Computed values

r2SCAN+rVV10 gives hexagonal CoCu2 [P-62m] a formation energy from the elements of 0.25 eV/atom.

r2SCAN meta-GGA predicts that monoclinic SrPb2Br5Cl [Cm] has an average of the 6 shortest interatomic distances from the Sr site of 3.036 Å.